First-principles data

ordered In0.25Ga0.25Al0.5Sb in Pm, no. 6 by DFT (PBEsol) => K0 50 GPa
Sn3PbSe4 in Pm-3m, no. 221 by PET-OMat-S (machine-learned potential) => K0 46 GPa
Zn2GaAl3O8 in R-3m by MACE-MPA-0+D3(BJ) (machine-learned potential) => K0 196 GPa
Hf2SnS6 in C2/m by PET-OMAD-S+D3(BJ) (machine-learned potential) => K0 46 GPa
V2MnCo in P4/mmm, no. 123 by DFT (PBEsol) => K0 235 GPa
In2GaAlSb3As in Amm2 by MACE-MPA-0 (machine-learned potential) => K0 47 GPa
ordered AlP0.25As0.75 in I-42m, no. 121 by GFN1-xTB (tight binding) => K0 68 GPa
NaSbO2 in C2/c by DFT (PBE) => K0 30 GPa
Hf2TiSi3C6 in P31m, no. 157 by DFT (PBE) => K0 168 GPa
CuPt-ordered In0.5Al0.5P by DFT (PBE) => K0 70 GPa
Ti3CN2 in P-3m1, no. 164 by DFT (PBE) => K0 267 GPa
ordered TlCl0.5Br0.5 in R-3m, no. 166 by PET-MAD-S 1.6 (machine-learned potential) => K0 20 GPa